Computed values

When rhombohedral Hf₂Cr₃Mn (space group R3̄m) (+2.4% [112̄0] uniaxial strain) is calculated with r²SCAN, the mean atomic volume is 15 Å3/atom.
When orthorhombic Fe₆Co₂NiSi₃ (space group Imm2) is calculated with SOGGA11, the mean atomic volume is 12 Å3/atom.
When monoclinic Na₂LaBiTeS₃ (space group Pm) (-0.5% [001] uniaxial strain) is calculated with LDA, the mean atomic volume is 25 Å3/atom.
We ran HSE06 on rhombohedral Cs₂RbZn₃H₉ (space group R3̄m) and found that its mean atomic volume is 15 Å3/atom.